First-principles data

* Hf2ZrS6, sheet, -2% biaxial strain in its plane: PBE harmonic average of the effective mass of holes over crystal directions 0.238 m_e